First-principles data

formula  symmetry  system  method  result  measured
Cu4IrO4  Pmmm  -  r2SCAN  density ρ 8.54 g/cc; formation energy with respect to competing phases 50 meV atom⁻¹; cohesive energy of the solid 4.42 eV per atom; density of states at the Fermi energy 0.16 per eV per atom  -
BaRh2Ge2As4  P21/c  -  r2SCAN  density ρ 6.53 g/cc; formation energy with respect to competing phases 188 meV atom⁻¹; cohesive energy of the solid 4.04 eV per atom; density of states at the Fermi energy 0.41 per eV per atom  -
monoclinic Ag2CoGe2Te5  Cm, No. 8  -  r2SCAN  density ρ 6.66 g/cc; formation energy with respect to competing phases 22 meV atom⁻¹; cohesive energy of the solid 3.05 eV per atom; density of states at the Fermi energy 0.28 per eV per atom  -
trigonal Rh2SbTe6  P-31m, No. 162  -  r2SCAN+rVV10  density ρ 7.68 g/cc; formation energy with respect to competing phases 43 meV atom⁻¹; cohesive energy of the solid 3.60 eV per atom; density of states at the Fermi energy 0.52 per eV per atom  -
triclinic DyNiPtO4  P1, No. 1  -  r2SCAN+U  density ρ 9.54 g/cc; formation energy with respect to competing phases 136 meV atom⁻¹; density of states at the Fermi energy 0.04 per eV per atom  -
monoclinic MnFe2O4 (manganese ferrite)  Pc, No. 7  -  r2SCAN+U  density ρ 3.84 g/cc; formation energy with respect to competing phases 133 meV atom⁻¹  MnFe2O4 (spinel, Fd-3m): density = 4.87 g/cm³ (X-ray density)
tetragonal SrZnSn5  I4/mmm, No. 139  -  r2SCAN  density ρ 6.15 g/cc; formation energy with respect to competing phases 136 meV atom⁻¹; cohesive energy of the solid 2.93 eV per atom; density of states at the Fermi energy 0.37 per eV per atom  -
HfWO4  P21/c  -  r2SCAN  density ρ 10.44 g/cc; formation energy with respect to competing phases 39 meV atom⁻¹; cohesive energy of the solid 7.20 eV per atom  -
rhombohedral NaSb5O12  R3m, No. 160  nonmagnetic calculation  r2SCAN  density ρ 4.98 g/cc; cohesive energy of the solid 4.12 eV per atom  -
hexagonal Hf5CuAs3  P63/mcm, No. 193  -  r2SCAN  density ρ 12.36 g/cc; formation energy with respect to competing phases 121 meV atom⁻¹; cohesive energy of the solid 5.68 eV per atom; density of states at the Fermi energy 0.42 per eV per atom  -
orthorhombic Sm2Mn2AlGe2Si  Amm2, No. 38  -  r2SCAN  density ρ 6.49 g/cc; density of states at the Fermi energy 0.376 per eV per atom  -
Ni12OsTa7Te12  P2/m  -  r2SCAN+rVV10  density ρ 9.76 g/cc; formation energy with respect to competing phases 65 meV atom⁻¹; cohesive energy of the solid 5.21 eV per atom; density of states at the Fermi energy 0.45 per eV per atom  -
hexagonal Pb3MnO4  P63/m, No. 176  -  r2SCAN+U+rVV10  density ρ 7.54 g/cc  -
monoclinic Ca3MoO5  Cc, No. 9  -  r2SCAN  density ρ 4.16 g/cc; formation energy with respect to competing phases 80 meV atom⁻¹; cohesive energy of the solid 5.72 eV per atom  -
trigonal Ge2TcO6  P-31m, No. 162  -  r2SCAN  density ρ 6.38 g/cc; formation energy with respect to competing phases 55 meV atom⁻¹; cohesive energy of the solid 5.16 eV per atom  -
monoclinic MgScTaO5  P21/c, No. 14  -  r2SCAN+U  density ρ 5.44 g/cc  -